Calculations on CaLaAgCu (F$\bar{4}$3m) with r2SCAN (remark: without LO-TO splitting) yield an ω$_{max}$(Γ) of 172 cm⁻¹.